Calculated properties

ligand exchange reaction [Pd(NH3)2(H2O)2]²⁺ + NH3 → [Pd(NH3)3(H2O)]²⁺ + H2O in water | ωB97M-V/SMD//B3LYP-D4 with no outer waters (remark: this method missed its lab check; the method's mean absolute error on like measurements is 8.1 log units) | log10 of the binding constant at 25 °C 11.4 | standard Gibbs energy of reaction at 25 °C -64.9 kJ/mol
reaction [Cd(H2O)7]²⁺ + C3H3N2⁻ ⇌ [Cd(C3H3N2)(H2O)5]⁺ + 2 H2O in aqueous solution, ligand, in any protonation state: pyrazole | PBE0-D3(BJ)/SMD//B3LYP-D4 with no outer waters (remark: the same calculation in ωB97M-V/SMD missed its lab check; the method's mean absolute error on like measurements is 8.8 log units) | log10 of the binding constant at 25 °C 14.9
reaction of [Co(H2O)6]³⁺ with C3H4N2 in water to yield [Co(C3H4N2)(H2O)5]³⁺ and H2O, ligand, in any protonation state: imidazole | r²SCAN-D4/SMD//B3LYP-D4 with 12 explicit outer waters (remark: the same calculation in ωB97M-V/SMD missed its lab check; the method's mean absolute error on like measurements is 1.9 log units; a ligand is largely a radical, so the oxidation state is only formal; a species may have a lower form) | log10 of the binding constant at 25 °C -9.6
ligand exchange reaction [Ru(H2O)6]²⁺ + C3H4N2 → [Ru(C3H4N2)(H2O)5]²⁺ + H2O in water, ligand, in any protonation state: pyrazole | DLPNO-CCSD(T)/CBS//B3LYP-D4 plus ωB97M-V/SMD solvation with no outer waters (remark: the same calculation in ωB97M-V/SMD missed its lab check; the method's mean absolute error on like measurements is 9.5 log units) | log10 of the binding constant at 25 °C 8.9
reaction of [Ga(HO2)2(H2O)4]⁺ with HO2⁻ in water yielding dissolved [Ga(HO2)3(H2O)2] plus 2 H2O, ligand, in any protonation state: peroxide | r²SCAN-D4/SMD//B3LYP-D4 with 12 explicit outer waters (remark: the same calculation in ωB97M-V/SMD missed its lab check; the method's mean absolute error on like measurements is 1.9 log units) | log10 of the binding constant at 25 °C 0.8
ligand exchange reaction [Ni(H2O)6]²⁺ + C6H5N3 → [Ni(C6H5N3)(H2O)5]²⁺ + H2O in water, ligand, in any protonation state: benzotriazole | PBE0-D3(BJ)/SMD//B3LYP-D4 with 12 explicit outer waters (remark: the same calculation in ωB97M-V/SMD missed its lab check; the method's mean absolute error on like measurements is 2.2 log units) | log10 of the binding constant at 25 °C 2.0
conversion of aqueous [Fe(H2O)6]²⁺ to [Fe(NO3)(H2O)5]⁺ by uptake of NO3⁻ and loss of H2O, ligand, in any protonation state: nitrate | ωB97M-V/C-PCM//B3LYP-D4 with no outer waters (remark: the same calculation in ωB97M-V/SMD missed its lab check) | log10 of the binding constant at 25 °C 3.6
reaction of [Fe(C2H7NO)(H2O)5]³⁺ with C2H7NO in water to yield [Fe(C2H8NO)2(OH)2(H2O)2]³⁺ and H2O, ligand, in any protonation state: ethanolamine | LC-ωPBE-D3(BJ)/SMD//B3LYP-D4 with no outer waters (remark: the same calculation in ωB97M-V/SMD missed its lab check; the method's mean absolute error on like measurements is 8.8 log units) | log10 of the binding constant at 25 °C 9.4
reaction [Zn(H2O)6]²⁺ + NO2⁻ ⇌ [Zn(NO2)(H2O)4]⁺ + 2 H2O in aqueous solution, ligand, in any protonation state: nitrite | DLPNO-CCSD(T)/CBS//B3LYP-D4 plus ωB97M-V/SMD solvation with no outer waters (remark: the same calculation in ωB97M-V/SMD missed its lab check; the method's mean absolute error on like measurements is 9.5 log units) | log10 of the binding constant at 25 °C 5.9
the aqueous equilibrium [Fe(H2O)6]³⁺ + CH2N5⁻ ⇌ [Fe(CH3N5)(OH)(H2O)4]²⁺ + H2O, ligand, in any protonation state: 5-aminotetrazolate | LC-ωPBE-D3(BJ)/SMD//B3LYP-D4 with no outer waters (remark: the same calculation in ωB97M-V/SMD missed its lab check; the method's mean absolute error on like measurements is 8.8 log units) | log10 of the binding constant at 25 °C 20.2
the aqueous equilibrium [Fe(H2O)6]³⁺ + C2H3O3⁻ ⇌ [Fe(C2H3O3)(H2O)4]²⁺ + 2 H2O, ligand, in any protonation state: glycolate | ωB97M-V/C-PCM//B3LYP-D4 with no outer waters (remark: the same calculation in ωB97M-V/SMD missed its lab check) | log10 of the binding constant at 25 °C 23.1
aqueous-phase displacement of H2O from the [Ni(H2O)6]²⁺ ion by I⁻ to form [NiI(H2O)5]⁺ | PBE0-D3(BJ)/SMD//B3LYP-D4 with 12 explicit outer waters (remark: the same calculation in ωB97M-V/SMD missed its lab check; the method's mean absolute error on like measurements is 2.2 log units) | log10 of the binding constant at 25 °C -0.9